Calculations on ZrN (space group P63/mmc) with PBEsol yield an E_form of -1.56 eV/atom. When ZrN (Fm-3m) is measured, the formation enthalpy is -87 kcal/mol (298 K). With r²SCAN, we obtain for AlInMnCrTi4 (space group P4/mmm) an E_form of -0.20 eV/atom. Calculations on CrRu4 (space group R-3m) with r²SCAN yield an E_form of 0.07 eV/atom. Calculations on TiPb2O5 (space group Aea2) with r2SCAN+rVV10 yield an E_form of -1.94 eV/atom.